DFT results

HSE06+D3(BJ) predicts that ReTa<sub>3</sub>S<sub>6</sub>Se<sub>2</sub> (Imm2) (-1.5% (010) biaxial strain) has a density of states within about 0.4 eV of the Fermi level of 0.274 states/eV per atom.
BEEF-vdW predicts that AlFeO<sub>4</sub> (P2<sub>1</sub>/c) (remark: not the ground state) has a density of states within about 0.4 eV of the Fermi level of 0.288 states/eV per atom, a spin polarisation near the Fermi level of -51.55 % and a largest spin moment on one atom of 2.070 μB.
MS2 gives C<sub>2</sub>H<sub>6</sub>Cu (P2<sub>1</sub>/c) a density of states within about 0.4 eV of the Fermi level of 0.087 states/eV per atom.
GGA-PBEsol predicts that BiSc<sub>4</sub>Se<sub>3</sub> (Fmmm) has a density of states within about 0.4 eV of the Fermi level of 0.566 states/eV per atom.
WC gives Ni<sub>9</sub>Fe<sub>2</sub>Ge (P4/mmm) a density of states within about 0.4 eV of the Fermi level of 0.844 states/eV per atom, a spin polarisation near the Fermi level of -42.17 % and a largest spin moment on one atom of 2.879 μB.
revTPSS predicts that Sn<sub>6</sub>Ru<sub>4</sub>Y (I-42m) has a density of states within about 0.4 eV of the Fermi level of 0.582 states/eV per atom.
GGA-PBEsol gives AlInBAs3 (Pm) (Pm configuration, 56% heteroatomic pairs) a density of states within about 0.4 eV of the Fermi level of 0.063 states/eV per atom and an energy relative to the P3m1 order with 33% unlike pairs of -56.04 meV/atom.
HSE predicts that Au<sub>7</sub>Nb<sub>6</sub> (R-3m) (in the Nb<sub>6</sub>Ni<sub>7</sub> lattice) has a density of states within about 0.4 eV of the Fermi level of 0.557 states/eV per atom.